Calculated properties

Formula  Symmetry  Case  Functional  Remark  Result  measured
HfO2  P42/nmc  Li on Hf's site  r2SCAN with HSE06 band edges  not converged with the cell's size; the host's gap may be too narrow; the carriers probably lie mostly on the host's atoms  (+/2+) level relative to the valence band maximum 0.76 eV; (+/2+) level's depth below the conduction band minimum 5.61 eV; (-/+) level relative to the valence band maximum 1.49 eV; (-/+) level's depth below the conduction band minimum 4.88 eV; (3-/-) level relative to the valence band maximum 1.57 eV; (3-/-) level's depth below the conduction band minimum 4.79 eV  -
silicon (Si)  -  O_{Si}, N↑ − N↓ equivalent to 0 μB at q = 0 and 1 μB at q = -1  HSE06  it has rearranged away from the named sites  acceptor ionization energy (-/0) 0.88 eV; (-/0) level's depth below the conduction band minimum 0.26 eV  Si (Fd-3m): defect level above the valence band = 0.41 eV (for O, acceptor, one of two levels), defect level below the conduction band = 0.16 eV (for O, acceptor (-/0), off-centre substitutional site)
wurtzite AlN  P63mc  S on N's site next to a vacancy of Al, net spin 1 μB at charge -1 and 0 μB at charge -2  DD-r2SCAN  -  (2-/-) level relative to the valence band maximum 3.05 eV; (2-/-) level's depth below the conduction band minimum 3.59 eV  -
4H-silicon carbide  -  Be_{Si}-Cl_{C}, hexagonal C site plus cubic (k) Si site, M(q = 0) = 1 μ_B, M(q = -1) = 0 μ_B  HISS  depends on the cell's size; this method missed its lab check  acceptor ionization energy (-/0) 3.26 eV; (-/0) level's depth below the conduction band minimum 0.43 eV  -
Aurivillius-phase strontium bismuth tantalate  No. 36  Ir_{Sr}  HSE06  spin-orbit coupling matters here, and is left out; less sure for a partly filled d or f shell; the host's gap is unsure  (2+/3+) level relative to the valence band maximum 1.06 eV; (2+/3+) level's depth below the conduction band minimum 2.70 eV; (+/2+) level relative to the valence band maximum 1.32 eV; (+/2+) level's depth below the conduction band minimum 2.44 eV; (-/+) level relative to the valence band maximum 2.74 eV; (-/+) level's depth below the conduction band minimum 1.02 eV  -
Si on Sn's site in free-standing monolayer SnO  -  -  rev-vdW-DF2  the same atoms are lower as another defect; such values missed their lab check  (0/+) level relative to the valence band maximum 1.50 eV; donor ionization energy (0/+) 1.55 eV; (+1/0) transition level referenced to vacuum -4.08 eV; acceptor ionization energy (-/0) 2.70 eV; (-/0) level's depth below the conduction band minimum 0.35 eV; (0/-1) transition level referenced to vacuum -2.88 eV  -
InAlP2  P-4m2  Sr on In's site  DD-RSH-CAM  this method missed its lab check  (0/2+) level relative to the valence band maximum 0.33 eV; (0/2+) level's depth below the conduction band minimum 2.05 eV; acceptor ionization energy (-/0) 0.50 eV; (-/0) level's depth below the conduction band minimum 1.88 eV  -
rhombohedral bismuth telluride  -  Siᵢ  r2SCAN+rVV10 with HSE06 band edges + a hydrogenic model with r2SCAN's band mass  a lower state may be missing; spin-orbit coupling matters here, and is left out; this method missed its lab check  (+/2+) level relative to the valence band maximum 0.84 eV; (+/2+) level's depth below the conduction band minimum 0.00 eV; (0/+) level relative to the valence band maximum 0.84 eV; donor ionization energy (0/+) 0.00 eV  -
rhombohedral barium titanate  -  vanadium substituting for Ti  HSE06  less sure for a partly filled d or f shell; a charge may not be stable; the host's gap is unsure; this method missed its lab check  (2-/-) level relative to the valence band maximum 3.30 eV; (2-/-) level's depth below the conduction band minimum 0.85 eV  -
corundum (alumina)  -  F_{O}-Hᵢ, spin magnetic moments of 0 and 1 μB in charge states +2 and +1, respectively, metastable in charge state +2  HSE06  one charge is never the lowest (negative U); the pair isn't bound at some charges  (+/2+) level relative to the valence band maximum 5.71 eV; (+/2+) level's depth below the conduction band minimum 2.40 eV  -
Ti atom inserted into amorphous Si₂N₂O  -  mean over the most stable site of each cell  DD-PBE0 on r2SCAN geometries  not checked against measurements; a learned potential made the glass; the guest binds to a flaw of the glass in some cells  (0/+) level relative to the valence band maximum 3.57 eV  -
gallium arsenide (GaAs)  -  Si_{As}-V_{Ga}, N↑ − N↓ equivalent to 0 μB at q = 0 and 1 μB at q = -1  DD-r2SCAN  it has rearranged away from the named sites; the same atoms are lower as another defect; one charge is never the lowest (negative U)  acceptor ionization energy (-/0) 0.48 eV; (-/0) level's depth below the conduction band minimum 0.87 eV  -
trigonal yttrium oxyfluoride  -  Cᵢ  G0W0 from r2SCAN + r2SCAN relaxation energies  a lower state may be missing; the host's gap may be too narrow; not converged with the cell's size; not checked against measurements  (2-/-) level relative to the valence band maximum 4.83 eV  -
zinc selenide (ZnSe)  -  V_{Zn}, energetically preferred configuration in each charge state  DD-r2SCAN  not checked against measurements  (2-/-) level relative to the valence band maximum 0.81 eV; pressure coefficient of ε(-1/-2) − EV -10 meV/GPa; pressure coefficient of EC − ε(-1/-2) 80 meV/GPa  -
Ti atom inserted into amorphous HfAl₂O₅  -  mean over the most stable site of each cell  r2SCAN  not checked against measurements; a learned potential made the glass; an electronic state is unsure  (0/3+) level relative to the valence band maximum 3.72 eV  -
diamond (carbon)  -  O_{C}-S_{C}, energetically preferred configuration in each charge state  r2SCAN  -  (+/2+) level relative to the valence band maximum 0.65 eV; pressure coefficient of ε(+2/+1) − EV 7 meV/GPa; pressure coefficient of EC − ε(+2/+1) -2 meV/GPa  -
gallium nitride (GaN)  -  Zn_{Ga}-V_{Ga}, spin magnetic moments of 0 and 1 μB in charge states 0 and -1, respectively, metastable in charge state -1  DD-r2SCAN  the same atoms are lower as another defect  acceptor ionization energy (-/0) 2.17 eV; (-/0) level's depth below the conduction band minimum 1.52 eV  -
Cl on N's site beside a vacancy of N in free-standing monolayer h-BN  -  -  rev-vdW-DF2  such values missed their lab check  (+/2+) level relative to the valence band maximum -2.08 eV; (+2/+1) transition level referenced to vacuum -8.05 eV; (0/+) level relative to the valence band maximum 0.64 eV; (+1/0) transition level referenced to vacuum -5.33 eV; acceptor ionization energy (-/0) 2.80 eV; (0/-1) transition level referenced to vacuum -3.17 eV  -
Si2CN4  Aea2  Ti on C's site  r2SCAN with HSE06 band edges  less sure for a partly filled d or f shell; a charge may not be stable; an unsure finite-size correction; the carriers may be the host's own; the host's gap may be too narrow; this method missed its lab check  (4-/3-) level relative to the valence band maximum 5.51 eV; (4-/3-) level's depth below the conduction band minimum 0.26 eV  -
GaAl₃P₄  No. 215  Wᵢ, alloy with ordered site occupancies  HSE06  a lower state may be missing; spin-orbit coupling matters here, and is left out; less sure for a partly filled d or f shell; this method missed its lab check  (+/2+) level relative to the valence band maximum 0.67 eV; (+/2+) level's depth below the conduction band minimum 1.64 eV; (0/+) level relative to the valence band maximum 1.29 eV; donor ionization energy (0/+) 1.02 eV  -
zircon-type ZrSiO₄  -  Niᵢ  HSE06  a lower state may be missing; less sure for a partly filled d or f shell; the carriers may be the host's own; a charge may not be stable; the host's gap may be too narrow; this method missed its lab check  (2-/0) level relative to the valence band maximum 5.88 eV; (2-/0) level's depth below the conduction band minimum 0.57 eV  -
zinc oxide (ZnO)  -  Cu_{Zn}-Na_{Zn}, energetically preferred configuration in each charge state  HSE06  not checked against measurements  acceptor ionization energy (-/0) 0.70 eV; pressure coefficient of ε(0/-1) − EV 0 meV/GPa; pressure coefficient of EC − ε(0/-1) 16 meV/GPa  -
HZO (HfZrO₄)  No. 7  F_{O}-Hᵢ, O site, CN = 1 Hf + 2 Zr, ⟨d⟩ = 2.11 Å, M = 0 μB (q = +2) and 1 μB (q = +1)  r2SCAN  one charge is never the lowest (negative U); the pair isn't bound at some charges; this method missed its lab check  (+/2+) level relative to the valence band maximum 4.30 eV; (+/2+) level's depth below the conduction band minimum 0.16 eV  -
AlSb  F-43m  Bi on Al's site  G0W0 from r2SCAN + r2SCAN+rVV10 relaxation energies  spin-orbit coupling matters here, and is left out; a charge may not be stable; not converged with the cell's size; not checked against measurements  (+/2+) level relative to the valence band maximum 0.26 eV  -